DFT results

Calculations on HfN₅NbTi₂Zr (Imm2) with MACE-MPA-0 (machine-learned potential) yield a polycrystalline shear wave velocity of 3.854 km s⁻¹ and a θD from elastic constants of 577.9 K.

With MACE-MPA-0 (machine-learned potential), we obtain for La₈O₄SSe₇ (P1) a polycrystalline shear wave velocity of 2.187 km s⁻¹ and a θD from elastic constants of 251.0 K.

With LDA, we obtain for Mg₄O₈PbSn (F-43m) a polycrystalline shear wave velocity of 3.535 km s⁻¹ and a θD from elastic constants of 524.4 K.

Calculations on Al₃Ga₄P₈Sc (Fmm2) with PET-MAD-S 1.6 (machine-learned potential) yield a polycrystalline shear wave velocity of 3.314 km s⁻¹ and a θD from elastic constants of 398.9 K.

With Stillinger-Weber (force field), we obtain for Cd₂Hg₆SSeTe₆ (Pm) a polycrystalline shear wave velocity of 1.480 km s⁻¹ and a θD from elastic constants of 156.2 K.

Calculations on HfSc3N4 (Pm-3m) with PET-MAD-S 1.6 (machine-learned potential) yield a polycrystalline shear wave velocity of 5.166 km s⁻¹ and a θD from elastic constants of 754.7 K.

With MACE-MPA-0+D3(BJ) (machine-learned potential), we obtain for Ge₂O₈SiSn (Imm2) a polycrystalline shear wave velocity of 4.605 km s⁻¹ and a θD from elastic constants of 712.1 K.

Calculations on Mg₆SSeTe₄ (C2/m) with PBEsol yield a polycrystalline shear wave velocity of 2.829 km s⁻¹ and a θD from elastic constants of 326.2 K.

With MACE-MPA-0 (machine-learned potential), we obtain for Ni6As2P (P-6) a polycrystalline shear wave velocity of 1.692 km s⁻¹ and a θD from elastic constants of 248.9 K.

With MACE-MPA-0 (machine-learned potential), we obtain for Ta2V2C3N (Fmm2) a polycrystalline shear wave velocity of 3.185 km s⁻¹ and a θD from elastic constants of 488.5 K.

Calculations on AlGa₂In₂P₅ (R3m) with PBE yield a polycrystalline shear wave velocity of 3.169 km s⁻¹ and a θD from elastic constants of 368.6 K.

With PET-MAD-S 1.6 (machine-learned potential), we obtain for N₄Th₃Y (Pm-3m) a polycrystalline shear wave velocity of 2.785 km s⁻¹ and a θD from elastic constants of 363.6 K.

With PET-OMAD-S (machine-learned potential), we obtain for SnPbSi3Ge5 (Cm) a polycrystalline shear wave velocity of 2.407 km s⁻¹ and a θD from elastic constants of 275.8 K.

With SevenNet-l3i5 (machine-learned potential), we obtain for Ge₄PdPt₃ (Pm) a polycrystalline shear wave velocity of 1.443 km s⁻¹ and a θD from elastic constants of 189.7 K.

Calculations on Ca₂CdMg₂O₅ (Immm) with MACE-MPA-0 (machine-learned potential) yield a polycrystalline shear wave velocity of 4.225 km s⁻¹ and a θD from elastic constants of 605.4 K.

Calculations on AlAs₂GaIn₂P₂ (Pmm2) with PBE yield a polycrystalline shear wave velocity of 2.793 km s⁻¹ and a θD from elastic constants of 316.5 K.

Calculations on Cu₄GeMn₂S₈Si (Pm) with MACE-MPA-0 (machine-learned potential) yield a polycrystalline shear wave velocity of 2.531 km s⁻¹ and a θD from elastic constants of 316.7 K.

Calculations on ZrAsPS6 (Pm) with PBE yield a polycrystalline shear wave velocity of 1.870 km s⁻¹ and a θD from elastic constants of 205.9 K.

Calculations on HfInO₆TlZr (Cm) with MACE-MPA-0 (machine-learned potential) yield a polycrystalline shear wave velocity of 1.901 km s⁻¹ and a θD from elastic constants of 229.8 K.

With PET-OMat-S+D3(BJ) (machine-learned potential), we obtain for Cd₄S₂SeTe (I-42m) a polycrystalline shear wave velocity of 1.607 km s⁻¹ and a θD from elastic constants of 177.3 K.

With PET-OMat-S (machine-learned potential), we obtain for GeSe₂Sn₃Te₂ (Cm) a polycrystalline shear wave velocity of 1.562 km s⁻¹ and a θD from elastic constants of 165.8 K.

Calculations on Hg3ZnCdSeTe4 (Cm) with Stillinger-Weber (force field) yield a polycrystalline shear wave velocity of 1.554 km s⁻¹ and a θD from elastic constants of 164.5 K.

With PBEsol, we obtain for Cd₄SSe₂Te (Pm) a polycrystalline shear wave velocity of 1.673 km s⁻¹ and a θD from elastic constants of 183.8 K.

Calculations on KLa₂RbTe₄ (C2/m) with PBE yield a polycrystalline shear wave velocity of 1.730 km s⁻¹ and a θD from elastic constants of 166.3 K.

Calculations on C₁₀NbTa₈W (P2/m) with PET-OMat-S (machine-learned potential) yield a polycrystalline shear wave velocity of 3.553 km s⁻¹ and a θD from elastic constants of 526.9 K.

Calculations on Ge₂Mg₃N₃P₃Si (P31m) with PBEsol yield a polycrystalline shear wave velocity of 3.586 km s⁻¹ and a θD from elastic constants of 469.0 K.

Calculations on CdMgO₄Zn₂ (Amm2) with MACE-MPA-0 (machine-learned potential) yield a polycrystalline shear wave velocity of 2.340 km s⁻¹ and a θD from elastic constants of 325.4 K.

Calculations on ZnCd3As8 (C222) with PET-OMat-S (machine-learned potential) yield a polycrystalline shear wave velocity of 1.838 km s⁻¹ and a θD from elastic constants of 207.1 K.

Calculations on Al3GaAs2Sb2 (Pmm2) with PET-MAD-S 1.6 (machine-learned potential) yield a polycrystalline shear wave velocity of 2.770 km s⁻¹ and a θD from elastic constants of 309.3 K.

Calculations on FeCoPtPdNi8 (Pm) with PET-OMat-S (machine-learned potential) yield a polycrystalline shear wave velocity of 2.808 km s⁻¹ and a θD from elastic constants of 411.0 K.

Calculations on As₄CdLi₄Zn₃ (P-43m) with PET-OMAD-S (machine-learned potential) yield a polycrystalline shear wave velocity of 2.776 km s⁻¹ and a θD from elastic constants of 350.7 K.

With PBE, we obtain for ordered GaSb₀.₂₅As₀.₇₅ (P-43m) a polycrystalline shear wave velocity of 2.616 km s⁻¹ and a θD from elastic constants of 294.2 K.